Ta5Ni8(10-11) slab (R-3m), 4.1 Å film by r2SCAN+rVV10 -> density of states within about 0.2 eV of the Fermi level 1.155 states/eV per atom
Si2CN4 (Aea2), substitutional Ni impurity at the Si site (NiSi), 25% Ni by PBEsol+DMFT -> largest lasting moment of a d shell in the paramagnet 1.362 μB, largest instantaneous moment of a d shell 1.751 μB
IrNi4 (I4/m) by DFT-PBEsol -> elastic constant C13 206.2 GPa, elastic constant C33 334.4 GPa, elastic constant C44 155.4 GPa, largest spin moment on one atom 0.277 μB, Poisson's ratio (Hill average) 0.307, longitudinal speed of sound in a polycrystal 5.619 km/s
CoSb2O3Br2, substitutional Pb impurity at the Sb site (PbSb) in a sheet, 12.5% Pb by DFT-PBEsol (remark: not the ground state) -> net spin moment of the cell 13 μB, largest spin moment on one atom 2.473 μB
TeSeO4 (C2221) by AM05 -> bulk modulus 27 GPa
CaV2O6 (calcium metavanadate) (C2/m), substitutional Se impurity at the vanadium site (Se_V), 1 in 6 by MGGAC -> computed widest gap near the Fermi level 1.452 eV, computed gap between filled and empty levels 0.800 eV
Ti6InSb2(10-10) slab (P-62m), 18.8 Å film by DFT-PBEsol -> computed band gap 0.00 eV
YMn2Si2(100) slab (I4/mmm), 5.8 Å film by vdW-DF-C09 -> computed band gap 0.00 eV
TiMnPtAl (F-43m), substitutional Ta impurity at the Ti site (TaTi), 1 in 8 by v2-sregTM -> computed widest gap near the Fermi level 0.413 eV, computed gap between filled and empty levels 0.000 eV
MgLa2Y(100) slab (C2/m), 10.5 Å film by MACE-MPA-0 (machine-learned potential) -> surface energy 0.70 J/m²
Ti2In (I4/mmm), substitutional Pb impurity at the In site (PbIn), 1 in 9 by hybrid DFT (HSE06) -> density of states within about 0.4 eV of the Fermi level 0.580 states/eV per atom
Ba3Mg2Zn (P4/mmm) by mBEEF -> density of states within about 0.4 eV of the Fermi level 0.899 states/eV per atom
CaLaCuTe3(010) slab (P21/m), 8.6 Å film by HSE03 -> computed band gap 1.87 eV
Ba2WAlO6 (Fm-3m), Ga substituting for Al, 1 in 4 by DFT (LDA) -> density of states within about 0.4 eV of the Fermi level 0.456 states/eV per atom
MgSc3In2 (P4/mmm) by r2SCAN+rVV10 -> density of states within about 0.2 eV of the Fermi level 0.676 states/eV per atom
Co4Pd3(100) slab (Immm), 5.2 Å film by DFT-PBEsol -> net magnetic moment 1.19 μB per atom
Pt3S4Te2(110) slab (C2/m), 11.3 Å film by DFT-PBEsol -> mean distance to the nearest neighbour 2.393 Å, distance between the film's outermost nuclei 9.554 Å, shortest distance between two atoms 2.257 Å
ordered Sn0.1Ge0.9 (I-4m2) by GFN1-xTB (tight binding) -> density of states within about 0.4 eV of the Fermi level 0.076 states/eV per atom
La3Fe2Cu2Si4 (Immm), neutral Cu-on-La antisite (CuLa) (15-fold site), 33-atom cell by DFT (r2SCAN) -> mean outward shift of the defect site's first shell of neighbours -0.032 Å, largest shift of a host atom 0.075 Å
YTa3N6 (P21/m), P substituting for N (site 1 of 6), 8.33% P by r2SCAN+SOC -> computed gap between filled and empty levels 0.000 eV
alpha-molybdenum diboride (P6/mmm), substitutional Zr impurity at the Mo site (ZrMo), 5.56% Zr by mBEEF -> density of states within about 0.4 eV of the Fermi level 0.466 states/eV per atom
Cu2GeS3 (Imm2), Bi substituting for S (next to 2 Cu and 2 Ge), 1 in 15 by vdW-DF3-opt1 -> density of states within about 0.4 eV of the Fermi level 0.205 states/eV per atom
TiCr5Si2 (P-4m2) by MACE-MPA-0 (machine-learned potential) -> bulk modulus 219 GPa
ZnSiO3 (zinc metasilicate) (Ibam), substitutional As impurity at the Zn site (AsZn), 1 in 8 by PET-OMat-S (machine-learned potential) -> substitution energy 3.29 eV
CuAsSe2 (Pnma), neutral interstitial Cu (Cu_i), 32-atom cell by rVV10 -> largest shift of a host atom 1.471 Å
PtNi2CuAl4 (Pmmm), neutral Al-on-Cu antisite (AlCu), 32-atom cell by v2-sregTM -> density of states within about 0.4 eV of the Fermi level 0.293 states/eV per atom
Ni2SeS3, Te substituting for Se in a sheet, 1 in 6 by HISS -> computed widest gap near the Fermi level 0.878 eV, computed gap between filled and empty levels 0.878 eV
WTi2Si2C5 (R3m) by DFT-PBEsol -> formation energy 0.05 eV per atom
LiCdHgGaTe4 (I-4) by PBEsol+D3(BJ) -> longitudinal speed of sound in a polycrystal 3.087 km/s, transverse speed of sound in a polycrystal 1.461 km/s, elastic Debye temperature 156.0 K
TaNbNiSi2 (Cm) by BEEF-vdW -> volume 14.3 Å³ per atom
Sc4Ir3Ag(11-20) slab (R-3m), 6.8 Å film by DFT-PBEsol -> work function 3.98 eV
MgZrNb2O8 (P2), substitutional vanadium impurity at the Zr site, 1 in 4 by DFT (r2SCAN) -> net spin moment of the cell 1 μB, largest spin moment on one atom 0.840 μB